[PBEsol] Ni2SnO4 (Fd-3m) (remark: not the ground state): heat of formation = -1.0 eV per atom
[r²SCAN] ordered Ta1.5Nb0.5W (Cmm2): electronic DOS in a window of about ±0.2 eV centered on the Fermi energy = 0.943 states/eV per atom, unscreened plasma energy averaged over polarisation directions = 7.009 eV, direction-averaged resistivity scaling figure of merit (ρ0λ) = 6.533 10⁻¹⁶ Ω m²
[r²SCAN] LaYAgZn (F-43m): electronic DOS in a window of about ±0.2 eV centered on the Fermi energy = 0.782 states/eV per atom, mean Fermi speed = 3.889 10⁵ m/s
[HSE06] Tl2ZrCl4IBr (Cm): calculated minimum direct band gap = 3.657 eV